Computed values

[r2SCAN meta-GGA] SrYSe₂F (space group P4/nmm, no. 129): modulus of elasticity in shear = 21.5 GPa, elastic modulus (E) = 57.4 GPa, Poisson's ratio = 0.34, ρ = 4.83 g/cm³, bulk modulus B = 57.9 GPa, universal anisotropy factor AU = 2.4
[r²SCAN+rVV10] Tl₃Cr₂PuTe₆ (thallium chromium plutonium telluride) (space group C2/m, no. 12): distance between the nearest chromium and tellurium atoms = 2.77 Å, distance between the nearest plutonium and tellurium atoms = 3.07 Å, distance between the nearest thallium and tellurium atoms = 3.31 Å
[r2SCAN meta-GGA] Li₂TcF₆ (lithium technetium fluoride) (space group P3̄1m, no. 162): density of states effective mass for electrons = 38 m_e, effective density of states in the conduction band at room temperature = 5.9e+21 per cm³, E(next same-spin CB) − E(lowest CB) = 0.00 eV, density-of-states mass md* for holes = 28 m_e, 300 K effective density of valence-band states NV = 3.8e+21 per cm³, splitting between the top valence band and the next same-spin band = 0.00 eV
[r²SCAN+rVV10] C13H15Cl2NO (space group P21): formation energy per atom = -0.14 eV atom⁻¹